Simulation summary

Crystal	Space group	Case	Theory	Remark	Total magnetic moment per atom [μ_B/atom]	expt.
Mn2CoFe3	P4/mmm, tetragonal	at 10 GPa	DFT-PBEsol	doubtful	0.40	-
ScTiAu2	P4/mmm	-	DFT (LDA)	-	0.19	-
L12 Pt3Cr	-	+2.25% biaxial strain in the (110) plane, other dimensions held	DFT-PBEsol	-	0.66	unstrained Pt3Cr (Cu3Au type, Pm-3m): saturation moment per atom = 0.545 μB (0 K, ordered state)
Au5Fe	Cmmm, orthorhombic	-	DFT (LDA)	-	0.52	-